Simulation summary

the gas-phase dissociative ionization e⁻ + RuCpEt(CO) → RuEt(CO) + Cp⁺ + 2 e⁻
functional: B2GP-PLYP-D3(BJ)//ωB97X-D3(BJ)
remark: not checked against measurements
thermochemical threshold Eth(0 K): 12.60 eV

reaction PbO₂(g) + e⁻ → PbO⁻(g) + O(g)
functional: CCSD(T)//ωB97X-D3(BJ)
remark: not checked against measurements; some of this molecule's thresholds have a large triples correction
thermochemical threshold Eth(0 K): 0.94 eV